Simulation summary

compound  system  functional  remark  result
the reaction Mo((CH3)3CNH)(NH2)* → Mo(NH2)* + (CH3)3CNH* on Mo/N-terminated β-Mo2N(001)  -  RPBE//rev-vdW-DF2  this method puts whole depositions too far uphill; the program warned about an electronic state  energy of reaction with all species adsorbed separately 1.13 eV
amorphous SiO2 with one OH group to six Si (modelled as Si36O75H6)  reaction Si-OH + HF → Si-F + H2O of one molecule with one Si-OH bond, at one 1.61 Å bond picked as typical, with the attacked Si bonded to 4 O, and the leaving O to 1 H and 1 Si at an angle of 119° to the bond  PBE0-D3(BJ) on r2SCAN+rVV10 geometries  the same calculation in r2SCAN+rVV10 missed its lab check on reaction energies; the glass is a bond-switching model  ΔE_rxn (vs. free molecule + empty glass, by-product removed to the gas phase, negative = favourable) -0.25 eV
acac ligand loss from Al(acac)* to give Al* + acac* on Mo(110)  acac: acetylacetonate  RPBE//rev-vdW-DF2  this method puts whole depositions too far uphill  energy of reaction with all species adsorbed separately 0.01 eV
TiN(111), with a full layer of O in the places of the next N, and H on one O in three  reaction O-H* + hexyne → O-(hexyne·H)* (hexyne = 3-hexyne), 0.93 nm² cell  rev-vdW-DF2//r2SCAN+rVV10  not checked against measurements  final-state energy with products adsorbed, relative to reactants at infinite separation -1.31 eV
methyl-terminated amorphous SiO2 with residual OH (2.8 Si-CH3 and 1.4 OH per nm²), a model of SiOCH  reaction benzaldehyde → C7H6O(CH3)* (in which the surface's Si-C bond parts, with what it took from the surface in brackets), surface cell area 1.45 nm²  HSE06-D3(BJ)//r2SCAN+rVV10  not checked against measurements; one patch of a glass that a learned potential made; the slab may have a lower form  final-state energy with products adsorbed, relative to reactants at infinite separation -1.76 eV
dissociation of adsorbed CH3CH2CH3 into adsorbed CH3CH2CH2 and H on the Al/Rh-terminated RhAl(110) surface  -  r2SCAN+rVV10//rev-vdW-DF2  not checked against measurements  energy of reaction with all species adsorbed separately 0.24 eV
clean germanium-terminated silicon (001) surface, 2×1  reaction P (second layer) + Ge (top layer) → P (top layer) + Ge (second layer) (direct exchange between the top two layers; the two bonded atoms swap places directly, with no adatom or vacancy to help), 2.36 nm² supercell  rev-vdW-DF2//r2SCAN+rVV10  not checked against measurements  reaction energy, E(products) − E(reactants) -0.01 eV
amorphous TiO2 with 4.1 OH per 100 Å² of surface  reaction Ru(tmm)(CO)3 → Ru(tmm)(CO)2* + CO (Ru(tmm)(CO)3 = tricarbonyl(trimethylenemethane)ruthenium) at a full inhibitor layer of acetylacetone (enol) (bound by Hacac + OH* → C5H7O2* + H2O; 2.0 per nm²), less one molecule per cell,, surface cell area 1.46 nm²  r2SCAN+rVV10  not checked against measurements; one patch of a glass that a learned potential made  final-state energy with products adsorbed, relative to reactants at infinite separation 0.48 eV; overall reaction energy, separated reactants to separated products 0.73 eV
reaction Sc(C2H5)Cp2* → Sc(C2H4)Cp2* + H* on Al/Sc-terminated Al3Sc(111)  -  RPBE//rev-vdW-DF2  this method puts whole depositions too far uphill  energy of reaction with all species adsorbed separately -0.53 eV
carbon-doped oxide (SiCOH) with two CH3 for every three Si (amorphous Si27C18O45H54 model)  reaction Si-O + H2 → Si-H + H-O of one molecule with one Si-O bond, lowest identified by screening such bonds  PBE0-D3(BJ) on r2SCAN+rVV10 geometries  the same calculation in r2SCAN+rVV10 missed its lab check on reaction energies; the glass is a bond-switching model  energy of the product minus that of the free molecule plus the empty glass 0.76 eV
Si(100)-(2×1), with one H on each dimer atom  reaction Si-H* + Ru(PhEt)(Et-chd) → Si-Ru(Et-chd)(PhEt·H)* (Ru(PhEt)(Et-chd) = (1-ethyl-1,4-cyclohexadiene)(ethylbenzene)ruthenium), 1.18 nm² cell  ωB97M-V//r2SCAN+rVV10  not checked against measurements; the path runs on past a lower product  final-state energy with products adsorbed, relative to reactants at infinite separation 0.01 eV
hydrogenated amorphous silicon carbonitride (a-SiCN:H, 39 at.% H, Si36N22C28H54 cell)  reaction Si-CH3 + NH3 → Si-NH2 + CH4 of one molecule with one Si-CH3 bond, one bond selected for low ETS, r = 1.86 Å, θ(Si–C–X) = 110°/111°/112°, nearest neighbors of attacked Si: 2 N and 2 C, of leaving C: 3 H and 1 Si  PBE0-D3(BJ) on r2SCAN+rVV10 geometries  the same calculation in r2SCAN+rVV10 missed its lab check on reaction energies; the glass is a bond-switching model  ΔE_rxn (vs. free molecule + empty glass, by-product removed to the gas phase, negative = favourable) -0.62 eV
surface decomposition of (CH3)3CNH* to (CH3)3CN* + H* on the Si termination of TaSi2(10-12)  -  optB88-vdW//rev-vdW-DF2  not checked against measurements  energy of reaction with all species adsorbed separately 0.07 eV
dissociation of adsorbed CHCHCCCH into adsorbed CHCHCCC and H on the Ni/Si-terminated NiSi(111) surface  -  rev-vdW-DF2  not checked against measurements  energy of reaction with all species adsorbed separately 0.51 eV
surface reaction NHN_ads → N2_ads + H_ads on single-crystal Cu(111)  -  r2SCAN+rVV10//rev-vdW-DF2  not checked against measurements  energy of reaction with all species adsorbed separately -1.49 eV
H-covered Si(001)-2×1, with its top three layers of Ge  reaction H* + H* → H2(g) (recombinative desorption) at neighbouring atoms of two dimers in one row (Ge-H and Ge-H), 2.36 nm² cell  RPBE//r2SCAN+rVV10  not checked against measurements  overall reaction energy, products separated 1.09 eV; ΔE_rxn (adsorbed products, before desorption) 1.38 eV; E_des of the gaseous product -0.29 eV
dissociation of adsorbed SiCl2I2 into SiCl2I* and I* on Si-terminated t-MoSi2(112) (tetragonal)  -  optB88-vdW//rev-vdW-DF2  not checked against measurements; an adsorbate has partly split  energy of reaction with all species adsorbed separately -1.31 eV
pristine monoclinic ZrO2(-111)  etch step *Zr + *OH + HBr(g) → *Zr-Br + H2O(g) (HBr turning OH into H2O; once the site has reacted with 1 HBr), 1.33 nm² supercell  rev-vdW-DF2//r2SCAN+rVV10  not checked against measurements; other bonds change too  overall reaction energy at the most favorable site found, separated reactants to separated products -0.32 eV
CHCNC* → CHC* + CN* on Al/Ir-terminated IrAl(110)  -  RPBE//rev-vdW-DF2  not checked against measurements  energy of reaction with all species adsorbed separately -0.39 eV
reaction Ru(cymene)* → Ru(cyclo[C(C(CH3)2)CHCHC(CH3)CHCH])* + H* on Ru(10-11)  cymene: p-cymene  rev-vdW-DF2  this method puts whole depositions too far uphill  energy of reaction with all species adsorbed separately -0.70 eV
Si(001)-2×1 with H background coverage around the reaction site and one P atom just beneath that site  reaction Cl* + H* → HCl(g) (recombinative desorption) at neighbouring atoms of two dimers in one row (Si-Cl and Si-H), 2.36 nm² supercell  rev-vdW-DF2//r2SCAN+rVV10  not checked against measurements  overall reaction energy, products separated 2.00 eV; ΔE_rxn (adsorbed products, before desorption) 1.83 eV; E_des of the gaseous product 0.18 eV
amorphous Si3N4 substrate covered with NH2 at 4.3 per nm² and NH at 4.3 per nm²  etch step (*N)3SiF + HF(g) + NH3(g) → (*N)2SiF2 + *NH + NH3(g) (HF breaking the Si-N back bond, with NH3 as the proton's relay), cleavage of the 1.74 Å bond of the Si initially coordinated by F at 1.61 Å and N at 1.74, 1.74 and 1.75 Å, cell area 1.16 nm²  rev-vdW-DF2//r2SCAN+rVV10  not checked against measurements; its edge-sharing tetrahedra may be unusually reactive; one patch of a glass that a learned potential made; one site of one small amorphous model; the surface is metastable, as it has a lower form  overall reaction energy (isolated reactants to isolated products) -1.03 eV; energy of reaction from infinitely separated reactants to surface-bound products prior to desorption -1.25 eV; desorption energy of the gas-phase product 0.22 eV
the reaction CH2NCH2* → CH2N* + CH2* on Si-terminated tetragonal WSi2(112)  -  optB88-vdW//rev-vdW-DF2  not checked against measurements; the surface itself rearranges  energy of reaction with all species adsorbed separately -0.06 eV
step in which adsorbed NH3 and adsorbed I react to give adsorbed NH2 and adsorbed HI on Al/Ni-terminated NiAl(110)  -  rev-vdW-DF2  not checked against measurements  energy of reaction with all species adsorbed separately 1.67 eV